{"formula": "HfN", "sg": "Fm-3m", "case": "randomly placed Al atoms on Hf sites, 2.9 per 100 lattice sites, or 6% of the Hf sites", "xc": "DFT (PBEsol)", "typical dNN(Al–Al) [Å]": 4.77, "typical nearest-neighbor distance from Al to Hf [Å]": 3.14, "typical nearest-neighbor distance from Al to N [Å]": 2.10, "typical dNN(Hf–Hf) [Å]": 3.15, "typical nearest-neighbor distance from Hf to N [Å]": 2.23, "typical dNN(N–N) [Å]": 3.15}
{"formula": "nickel monoaluminide (NiAl)", "sg": "No. 221", "case": "site-exchange disorder, long-range order parameter S = 0.51, with 1 fully ordered and 0 fully disordered", "xc": "DFT (PBEsol)", "remark": "a cell changed shape, which a film might not allow", "typical dNN(Al–Al) [Å]": 2.61, "typical nearest-neighbor distance from Al to Ni [Å]": 2.39, "typical dNN(Ni–Ni) [Å]": 2.52}